When a Te–As defect pair (Te_As–As_Ga) in GaAs (charge +1, atom: As with 3 As at 2.46 Å and 3 Ga at 3.08 Å, part of the defect) is calculated with r²SCAN, the Bader charge of As (ground state) is 0.08 e and the change in the Bader charge of As (from the perfect crystal) is 0.75 e. We ran r²SCAN on a vacancy–Be defect pair (V_As–Be_Ga) in CuAu-type In0.5Ga0.5As (In and Ga in alternate (001) planes (the real alloy is mostly random), charge +2) and found that its Bader charge of As (mean over 2 atoms 2.8 Å from the defect's centre) is -1.05 e, its Bader charge of As (one atom 2.9 Å from the defect's centre) is -1.05 e, its Bader charge of In (mean over 2 atoms 3.9 Å from the defect's centre) is 0.66 e, its Bader charge of Ga (one atom 4.0 Å from the defect's centre) is 0.62 e, its Bader charge of Ga (mean over 2 atoms 4.2 Å from the defect's centre) is 0.69 e and its Bader charge of As (mean over 4 atoms 4.4 Å from the defect's centre) is -0.68 e.